a-SiO2 carrying 2.1 trimethylsilyloxy groups and 2.1 OH per square nanometre, C atom (in C5H10O2; bonded to 3 H and C; one of 3 alike) of reacted tBuCOOH (turned into C6H13O2 (with CH3 from the slab, on Si)), 0.69 nm⁻² coverage by PBEsol ΔSCF on r2SCAN+rVV10 geometries (remark: its lab check passed, but had no case like this; one small patch, and a learned potential made the glass; the surface is metastable, as it has a lower form; other products may be lower) → EB(C 1s) (adsorbate-free surface E_vac = 0, calibrated to one experimental line) 289.32 eV